When Ag₂HgNpO₆ (P1̄) is calculated with r²SCAN, the average Bader volume of Ag is 18.2 Å^3, the average Bader volume of Hg is 24.0 Å^3, the average Bader volume of Np is 13.6 Å^3 and the average Bader volume of O is 13.8 Å^3.
We ran r²SCAN on Cs₄PdGe₂O₇ (P1̄) and found that its conduction-band effective mass is 3.60 m_e.
We ran r²SCAN on KLi₂Au₂As₂ (R3̄m) and found that its lightness (L*) is 67, its CIE a* is 0.00, its CIELAB yellow-blue coordinate b* is 14 and its CIELAB chroma is 14.
When La₅Ru₂Pt₂ (Cmce) is calculated with r²SCAN, the enthalpy of formation is -0.7 eV atom⁻¹.
When Y₂PtGe (P2₁/m) is calculated with r²SCAN (remark: metallic, and in good metals electrons carry most of the heat), the ratio of bulk modulus to shear modulus is 2.01, the longitudinal wave speed cL is 4.43 km s⁻¹, the vt is 2.42 km s⁻¹, the mean sound velocity vm is 2.70 km s⁻¹, the Debye temperature θD is 284 K and the κL,min is 0.64 W m-1 K-1.
When La₂W₃O₁₂ (C2/c) is calculated with r²SCAN, the me* at 23° from c is 1.7 m_e, the electron effective mass along [010] is 2.5 m_e and the electron mass in a direction 23° away from the perpendicular to the b–c plane is 3.2 m_e.
We ran HSE on BaEuCu2Se2F2 (P4mm) and found that its calculated direct gap Eg^dir is 2.23 eV.
When ScTiSb (P4/nmm) is calculated with r²SCAN, the unsigned quadrupole coupling constant (QCC) of Ti is 8.61 MHz, the highest NQR transition frequency for Ti is 1.84 MHz, the principal component of the electric field gradient at the antimony site is 0.84 ×10²¹ V/m², the (Vxx − Vyy)/Vzz at the Sb site is 0.65, the unsigned quadrupole coupling constant (QCC) of Sb is 11.0 MHz and the highest NQR transition frequency for Sb is 3.07 MHz.
We ran r²SCAN on CeNiGa (P6̄2m) and found that its rigidity modulus is 41.8 GPa, its tensile modulus is 110 GPa, its Poisson's ratio ν is 0.32, its calculated density is 8.29 g/cc, its bulk modulus −V(∂P/∂V) is 97.1 GPa and its elastic anisotropy index Aᵁ is 0.75.
We ran r²SCAN on PdSi₄P₄ (P1) and found that its density of states at the Fermi level is 0.044 per eV per atom.
When FeRhNbO₆ (P4₂nm) is calculated with r2SCAN+U, the ∂Eg/∂p is -3.0 meV/GPa, the calculated hydrostatic deformation potential of the gap (dE_g/dlnV) is 0.67 eV, the calculated hydrostatic deformation potential of the lowest direct gap (dE/d ln V) is 0.68 eV, the logarithmic derivative of the magnetic moment with respect to volume is 0.25 and the bulk modulus −V(∂P/∂V) is 226 GPa.
When K₃PuO₄(OH)₂·2H₂O (P2₁/c) is calculated with r2SCAN+U, the mean atomic volume is 12 Å^3/atom.